rhombohedral GaRhF$_{6}$ [R$\bar{3}$] / PET-MAD-S 1.6+D3(BJ) (machine-learned potential) / incompressibility 59 GPa
tetragonal ordered Ta$_{1.75}$Nb$_{0.25}$Mo [I4/mmm] / DFT (PBEsol) / incompressibility 228 GPa
tetragonal BaAl$_{2}$S$_{4}$ [I422] / DFT (PBEsol) / incompressibility 37 GPa
VHfCN [I-4m2] / DFT (PBEsol) / incompressibility 274 GPa
tetragonal Ti$_{4}$NiCu$_{3}$ [P4mm] / HSE06 hybrid DFT / incompressibility 146 GPa
tetragonal SnGe$_{2}$SiSe$_{8}$ [P$\bar{4}$] / MACE-MPA-0 (machine-learned potential) / incompressibility 16 GPa
trigonal HfNb$_{2}$Mo$_{3}$N$_{6}$ [P312] / DFT (PBEsol) / incompressibility 341 GPa
NiPt3Au4 [R-3m] / DFT (PBEsol) / incompressibility 218 GPa
MgYZn2Pb [I-4m2] / HSE06 hybrid DFT / incompressibility 60 GPa
PbGa2ZnN4 [Pmm2] / DFT (PBEsol) / incompressibility 150 GPa
monoclinic ordered SiSe$_{0.5}$S$_{1.5}$ [C2] / DFT (PBEsol) / incompressibility 26 GPa
rhombohedral RbOsF$_{6}$ [R$\bar{3}$m] / HSE12 / incompressibility 13 GPa
tetragonal ZrTiCu [P4/nmm] / DFT (PBEsol) / incompressibility 125 GPa
rhombohedral TiTaAuC [R3m] / DFT (PBEsol) / incompressibility 200 GPa
Mg2In2O5 [R3m] / DFT (PBEsol) / incompressibility 136 GPa
tetragonal SrMg$_{5}$N$_{2}$Sb$_{2}$ [I4/mmm] / r2SCAN meta-GGA / incompressibility 77 GPa